Simulation summary

## TiSnS$_{4}$ (P2/m)
optB88-vdW results
density of states N(E) averaged over approximately E$_{F}$ ± 0.2 eV: 0.205 states/eV per atom

## Pt$_{4}$GeTe$_{5}$ (R$\bar{3}$m)
SOGGA results
density of states N(E) averaged over approximately E$_{F}$ ± 0.2 eV: 0.485 states/eV per atom

## Ba2CdGa7 (P-4m2)
DFT-r2SCAN results
density of states N(E) averaged over approximately E$_{F}$ ± 0.2 eV: 0.306 states/eV per atom

## Ti$_{5}$Cd$_{3}$ (Cmmm)
DFT-r2SCAN results
remark: doubtful: the average over energy may be far from the value at the Fermi level itself, and can even change the other way
density of states N(E) averaged over approximately E$_{F}$ ± 0.2 eV: 1.046 states/eV per atom

## NbNiSi$_{3}$ (Cmmm)
vdW-DF3-opt2 results
density of states N(E) averaged over approximately E$_{F}$ ± 0.2 eV: 0.520 states/eV per atom

## Pd2CuGe (Fm-3m)
DFT-PBEsol results
density of states N(E) averaged over approximately E$_{F}$ ± 0.2 eV: 0.458 states/eV per atom
average v$_{F}$: 7.316 10⁵ m/s
C$_{11}$: 176.9 GPa
C$_{12}$: 180.3 GPa
C$_{44}$: 70.61 GPa

## Gd$_{2}$CuO$_{4}$ (gadolinium cuprate) (I4/mmm)
DFT-r2SCAN results
density of states N(E) averaged over approximately E$_{F}$ ± 0.2 eV: 0.098 states/eV per atom
spin polarization near E$_{F}$: -3.93 %
largest local magnetic moment (spin contribution): 6.746 Bohr magnetons

## NbSn2S4Se2 (P3m1), on the lattice of NbMo2S4Se2
vdW-DF2 results
density of states N(E) averaged over approximately E$_{F}$ ± 0.2 eV: 0.464 states/eV per atom

## AuNi2InSn4 (P-3m1), -1% biaxial strain in the (11-20) plane
r²SCAN+SOC results
density of states N(E) averaged over approximately E$_{F}$ ± 0.2 eV: 0.391 states/eV per atom

## Rh$_{3}$NiAl$_{6}$ (Amm2)
r²SCAN+rVV10 results
density of states N(E) averaged over approximately E$_{F}$ ± 0.2 eV: 0.434 states/eV per atom

## URhGa$_{5}$ (P4/mmm), ε_[100] = +2.4%, uniaxial
optB86b-vdW results
density of states N(E) averaged over approximately E$_{F}$ ± 0.2 eV: 0.638 states/eV per atom

## Ti$_{2}$ZnGa$_{3}$ (Cmmm), ε_[100] = -1%, uniaxial
DFT-PBEsol results
density of states N(E) averaged over approximately E$_{F}$ ± 0.2 eV: 0.441 states/eV per atom
strain energy per atom: 0.822 meV atom⁻¹
uniaxial stress (+ tensile, − compressive): -1.738 GPa